First-principles data

Compound	Space group	System	Functional	Result	experimental value
Mo3Ag	Pm-3n	-	BLYP	mean atomic volume 17 Å³ per atom	-
ordered Sn<sub>0.25</sub>Si<sub>0.75</sub>	P3m1, #156	+1% biaxial strain in the (0001) plane	r2SCAN	ΔE vs. the undeformed cell 2.719 meV per atom; direction-averaged in-plane stress σ<sub>ip</sub> (positive for tension) 1.806 GPa	-
zinc silicon nitride (ZnSiN<sub>2</sub>)	P3m1, #156	+2% biaxial strain in the (10-10) plane, other dimensions held	GLLB-SC	directional harmonic mean hole mass ⟨1/m<sub>h</sub>*⟩⁻¹ 0.672 m0	-
AgCu<sub>2</sub>Ni	P4/mmm, #123	on the lattice of NiCu2Zn	PBEsol	net magnetic moment μ 0.0 μB per atom	-
tungsten (W)	-	-3% biaxial strain in the (001) plane, other dimensions held	PBEsol	bulk resistivity at room temperature 4 μΩ·cm	unstrained W (Im-3m): resistivity 5.5 μΩ cm (293 K)
ordered Sn<sub>0.5</sub>Ge<sub>0.5</sub>O<sub>2</sub>	I4<sub>1</sub>md, #109	-	PBE	mean atomic volume 11 Å³ per atom	-
ZnGeN2	R-3m	+2.4% biaxial strain in the (0001) plane	PBE	CBM effective mass 0.54 m0	-
Pb<sub>3</sub>SrSe<sub>4</sub>	Pm-3m, #221	-	HSE06@PBE	computed VBM–CBM gap 0.7 eV	-
cubic antiperovskite AlLa<sub>3</sub>N	-	-	r2SCAN	bulk resistivity at room temperature 41 μΩ·cm	-
D022 titanium trialuminide	-	-	PBEsol	unit-cell parameter a 3.815 Å; unit cell dimension c 8.559 Å; ρ 3.434 g/cm3; mean nearest-neighbour (NN) spacing 2.698 Å; average distance from Ti to its 12 nearest neighbors 2.810 Å	a = 3.844, c = 8.596 Å (D0_22), density 3.4 g/cm³
rocksalt barium selenide	-	-1% uniaxial strain along [110]	GW (G0W0 from PBE)	computed smallest direct gap 3.281 eV	unstrained BaSe (NaCl structure, Fm-3m): smallest direct gap 3.66 eV (2 K, at X)
CaF2-type Ga<sub>2</sub>Pt	-	-	MACE-MPA-0 (machine-learned potential)	compression modulus 90 GPa	-